zinc blende GeSi, W substitutional on Si (W_Si)
functional: r²SCAN
remark: this charge state isn't settled
shortest W–Ge bond length, q = -1: 2.43 Å
W displacement from the ideal lattice site, charge state -1: 0.02 Å

diamond-cubic Ge, substitutional W (W_Ge)
functional: r²SCAN
shortest W–Ge bond length, q = 0: 2.48 Å
W displacement from the ideal lattice site, charge state 0: 0.09 Å